zinc-blende ZnSe was studied in HSE06's gap, shifted by Allen-Heine-Cardona theory (r2SCAN) and a learned potential's expansion (of a structure that only it relaxed), where its E$_g$ (300 K, r2SCAN phonons) equals 2.25 eV.

Within HSE06's gap, shifted by Allen-Heine-Cardona theory (r2SCAN) and a learned potential's expansion (of a structure that only it relaxed), rock-salt SrO (Fm-3m) is found to have an E$_g$ (300 K, r2SCAN phonons) of 4.40 eV.

Within HSE06's gap, shifted by Allen-Heine-Cardona theory (r2SCAN) and a learned potential's expansion (of a structure that only it relaxed), ZnInAsSe (R3m) is found to have an E$_g$ (300 K, r2SCAN phonons) of 0.89 eV.

α-Al2O3 (R-3c) was studied in HSE06's gap, shifted by Allen-Heine-Cardona theory (r2SCAN) and a learned potential's expansion (of a structure that only it relaxed), where its E$_g$ (300 K, r2SCAN phonons) equals 7.17 eV.